Calculated properties

Task: estimate the rMS-RPBEl result for hexagonal AlAuSc (space group P$\bar{6}$2c).
Answer: calculated band gap 0.00 eV

Measurements on bulk AlAu (monoclinic B31, P21/m) find a band gap of 0 eV (metallic, no gap).
Task: estimate the WC result for tetragonal AlAu(0 0 1) (space group P4/nmm) (21.0 Å slab).
Answer: calculated band gap 0.00 eV

Task: estimate the HSE result for a (10$\bar{1}$1) slab of Co$_{6}$V$_{7}$ (~8 Å thick).
Answer: calculated band gap 0.00 eV

Task: estimate the EV93 result for monoclinic SnAg$_{5}$Au$_{6}$(0 1 0) (space group C2/m) (4.4 Å slab).
Answer: calculated band gap 0.00 eV

Q: What does PBEsol+SOC give for cubic MnRb$_{2}$I$_{6}$(1 1 1) (space group Fm$\bar{3}$m) (12.8 Å slab)?
A: The calculated band gap is 0.00 eV.

Q: What does GGA-PBEsol give for rhombohedral LuYO$_{3}$ (space group R3c)?
A: The calculated band gap is 4.22 eV.

Task: estimate the r2SCAN+rVV10 result for tetragonal HgPt(1 1 0) (space group P4/mmm) (4.2 Å slab).
Answer: calculated band gap 0.00 eV

Q: What does GGA-PBEsol give for tetragonal Cd$_{2}$SeTe(1 0 0) (space group P4/nmm) (8.3 Å slab)?
A: The calculated band gap is 0.85 eV.